Simulation summary

| compound | case | functional | remark | sum of the atomic-sphere magnetic moments of the departing fragment at 141.75 fs [μB] | sum of the atomic-sphere magnetic moments of the departing fragment at 170.66 fs [μB] | sum of the atomic-sphere magnetic moments of the departing fragment at 194.66 fs [μB] | sum of the atomic-sphere magnetic moments of the departing fragment at 220.96 fs [μB] | sum of the atomic-sphere magnetic moments of the departing fragment at 250.65 fs [μB] |
|---|---|---|---|---|---|---|---|---|
| rearranged form of amorphous HfO2 with F, then modified (O replaced by 2 F: 3.3 per nm²) | recoil ejection of HfF from the surface, outward-normal kick to HfF (6× Hf-F surface bonds, Hf at −1.82 Å relative to the highest atom), 1.19 nm² cell area, 0 K, one trajectory, 15.9 eV recoil, fragment comprising the kicked atoms and ligands that remained bound to them, less any that dissociated | r²SCAN molecular dynamics | may be off, as the trajectory didn't conserve energy well; a learned potential made the glass | 0.00 | 0.00 | 0.00 | 0.00 | 0.00 |